monoclinic WK2O3S [C2/m, No. 12] by r2SCAN -> hole effective mass along b 1.8 mₑ, effective hole mass 22° away from the [101] direction 6.9 mₑ
monoclinic AlKSe2 [C2/c, No. 15] by r2SCAN+rVV10 -> effective hole mass 3° away from the [10−1] direction 0.72 mₑ, effective hole mass 20° away from the [101] direction 1.8 mₑ, hole effective mass along b 5.0 mₑ
monoclinic TcPbO4Cl [C2/m, No. 12] by r2SCAN+rVV10 -> effective hole mass 8° away from the [101] direction 2.1 mₑ, hole effective mass perpendicular to that direction 3.4 mₑ
trigonal VBaSbO6 [P-31c, No. 163] by r2SCAN -> ab-plane hole mass 6.3 mₑ, hole effective mass along the c axis 3.2 mₑ
monoclinic CuAc2P2O [C2/m, No. 12] by r2SCAN -> hole effective mass along b 0.24 mₑ, effective hole mass 2° away from the [10−1] direction 1.1 mₑ, m_h at 22° to the (001) plane normal 8.1 mₑ
C16H9ClO4 [P-1] by r2SCAN+rVV10 -> effective hole mass at 9 degrees from the direction perpendicular to the a–c plane 4.6 mₑ, hole mass 11° off the bc-plane normal 20 mₑ
tetragonal Er2Ba3O5F2 [I4/mmm, No. 139] by r2SCAN -> ab-plane hole mass 0.88 mₑ
orthorhombic RbH2SI [Pmma, No. 51] by r2SCAN+rVV10 -> hole effective mass along the c axis 1.0 mₑ, hole effective mass along b 1.4 mₑ, hole effective mass along a 6.4 mₑ